Simulation summary

LaAgGa2 (R-3m)
functional: r2SCAN+SOC
theoretical E_gap: 0.00 eV

CoAl3 (Cmcm)
functional: r2SCAN+rVV10
DOS near E_F (about ±0.2 eV): 0.421 states/eV per atom

HgZn4SeTe4 (Cm)
functional: Stillinger-Weber (force field)
bulk modulus K: 57 GPa

ordered Hf0.5Ti0.5SiS4 (I-4m2), uniaxially strained by -0.75% along [100]
functional: DFT (PBEsol)
remark: without LO-TO splitting
highest-frequency Γ mode without LO–TO splitting: 600 cm^-1

Ti4TaCo3 (P4/mmm)
functional: EAM (force field)
V/N: 15.1 Å3/atom

HgSb2 (P-3m1)
functional: r2SCAN+rVV10
DOS near E_F (about ±0.4 eV): 0.308 states/eV per atom

CaReBr5Cl (P1), fixed CaMnBr5Cl cell
functional: DFT-LDA
theoretical E_gap: 0.33 eV

ZrTa2TiB4 (Pmm2)
functional: rev-vdW-DF2
DOS near E_F (about ±0.2 eV): 0.378 states/eV per atom

BaSr2CaTe4 (Cmmm)
functional: DFT (PBEsol)
low-frequency dielectric constant: 12.1

TiTe (Pnma)
functional: BEEF-vdW
enthalpy of formation: -0.61 eV atom⁻¹

TiPd6In (P4/mmm)
functional: PET-OMat-S (machine-learned potential)
remark: without LO-TO splitting
highest-frequency Γ mode without LO–TO splitting: 209 cm^-1

HfTaGe (P4/nmm)
functional: DFT (PBEsol)
DOS near E_F (about ±0.4 eV): 0.382 states/eV per atom

BaCuSn (Imm2)
functional: PET-OMat-S (machine-learned potential)
bulk modulus K: 37 GPa

IrZn2 (P-62m)
functional: HSE06 hybrid DFT
V/N: 14.4 Å3/atom

Cd2PbSe2S2 (Fmm2)
functional: LAK
hole effective mass m_h* harmonically averaged over directions: 0.489 m_e

W3Ir5 (Amm2), fixed V3Ir5 cell
functional: r2SCAN meta-GGA
remark: without LO-TO splitting
highest-frequency Γ mode without LO–TO splitting: 237 cm^-1